Calculated properties

The point defect Re_Si in 4H-SiC (4H polytype, charge +1, spin 1, on the quasi-cubic site of Si, about C3v symmetry, nucleus: C with 4 Si at 1.88 Å, 4.82 Å from the atom with the most spin, mean of 3 alike) was studied in DD-PBE0 on HSE06 geometries, where its isotropic ¹³C hyperfine coupling constant equals 1.56 MHz, its b(¹³C) (where A∥ = a + 2b) equals 0.42 MHz and its spin-up minus spin-down electron count in the atom's Voronoi cell equals 0.006 electrons.

The point defect W_C in diamond (C) (charge +1, spin 1/2, about D2d symmetry, nucleus: C with 4 C at 1.50 to 1.56 Å, 2.61 Å from the atom with the most spin, mean of 8 alike) was studied in PBEsol on HSE06 geometries, where its isotropic ¹³C hyperfine coupling constant equals 34.8 MHz, its b(¹³C) (where A∥ = a + 2b) equals 2.44 MHz and its spin-up minus spin-down electron count in the atom's Voronoi cell equals 0.020 electrons.